Computed values

[HSE] an O vacancy with added H and F near the interface of monoclinic HfO2(001) on amorphous SiO2, 0.2 Å into the monoclinic HfO2 from interface 1 (remark: one site in one model; a metastable level; includes a wider rearrangement of the stack; this method missed its lab check): transition level above valence band of monoclinic HfO2 (+2/+1) = 4.94 eV, transition level above valence band of monoclinic HfO2 (0/-1) = 5.57 eV, transition level above valence band of monoclinic HfO2 (-1/-2) = 5.09 eV